Computed values

compound & system & method & remark & result \\
\hline
reaction Ru(Me-amd)(CO)* → Ru(Me-amd)* + CO* on Ru(0001) & Me-amd: N,N'-dimethylacetamidinate & harmonic transition-state theory on optB88-vdW//rev-vdW-DF2 & the same calculation in rev-vdW-DF2 missed its lab check on barriers; close to its periodic image, so may depend on the cell's size & log₁₀ of the forward rate constant k$_f$ (s⁻¹) at 200 °C 9.2; log₁₀ of the forward rate constant k$_f$ (s⁻¹) at 300 °C 9.8; log₁₀ of the forward rate constant k$_f$ (s⁻¹) at 400 °C 10.3; log10 of the site-normalized backward rate constant in s⁻¹ at unit coverages, 300 °C 12.3 \\
CH$_3$F* → CH$_3$* + F* on Mo(111) & - & harmonic transition-state theory on optB88-vdW//rev-vdW-DF2 & the same calculation in rev-vdW-DF2 missed its lab check on barriers & log₁₀ of the forward rate constant k$_f$ (s⁻¹) at 200 °C 5.6; log₁₀ of the forward rate constant k$_f$ (s⁻¹) at 300 °C 6.7; log₁₀ of the forward rate constant k$_f$ (s⁻¹) at 400 °C 7.4; log10 of the site-normalized backward rate constant in s⁻¹ at unit coverages, 300 °C -12.2; log10 of the reaction probability per gas-surface collision at 300 °C -4.3 \\